Computed values

crystal	space group	case	theory	remark	γ$_{surf}$ [J/m²]
Hf3Si	P42/n	(100) surface	r²SCAN+rVV10	-	2.36
Zn$_{5}$Al$_{7}$(120)	Pmm2	-	r²SCAN	-	0.82
Zr$_{2}$Ta$_{3}$Si$_{4}$(100)	P2$_{1}$/c	-	r²SCAN	-	1.99
Sc$_{4}$PtGe$_{3}$(110)	Pmm2	-	r²SCAN	-	1.13
Ti$_{2}$GaGe$_{3}$(113)	Amm2	-	r²SCAN	-	1.34
TiFe2Co5	Pbam	(001) surface	r²SCAN	-	2.48
Ta2V3Mn	R-3m	(21-31) surface, no spin	GGA-PBEsol	-	3.45
Gd$_{3}$RuO$_{7}$(001)	Cmcm	-	r²SCAN+rVV10	-	1.57
Fe$_{5}$Ir$_{4}$(301)	I4/mmm	-	r²SCAN	-	2.11
YMg$_{2}$Si$_{2}$(0001)	P$\bar{3}$m1	-	r²SCAN	-	0.78
Sc$_{16}$Co$_{24}$NiIr$_{7}$(110)	C2/m	-	r²SCAN	-	2.21
Ti2Zn2Al	Cmmm	(111) surface	r²SCAN	-	1.67
K$_{2}$Nb$_{3}$Br$_{9}$(001)	C2/m	-	r²SCAN+rVV10	-	0.16
WO$_{3}$(001)	P2$_{1}$/c	-	r²SCAN	-	0.42
Sc$_{2}$Ni$_{2}$In(211)	P4/mbm	no spin	r²SCAN	-	1.44
CeRu2B2	Fddd	(101) surface	r²SCAN	-	1.95
Cu$_{6}$TaNbS$_{8}$(001)	P$\bar{4}$m2	-	r²SCAN	-	0.50
rhombohedral BiAlO3	R3c	(11-20) surface	r²SCAN	perhaps lowered by a distortion	0.98
SrH(OH)	P2$_{1}$/m	(100) face	r²SCAN	-	0.26
Lu$_{11}$Y$_{12}$ZrO$_{26}$(O$_{2}$)$_{11}$(001)	P1	-	r²SCAN	-	1.11
MgHfCo$_{4}$(331)	F$\bar{4}$3m	-	r²SCAN	-	2.27
Ta$_{7}$Ru$_{6}$B$_{8}$(20$\bar{2}$1)	P6/m	-	r²SCAN+rVV10	-	3.51
Tm$_{13}$In$_{2}$(201)	C2/m	-	r²SCAN	-	1.09
HoGa$_{2}$(11$\bar{2}$2)	P6/mmm	-	r²SCAN	-	1.28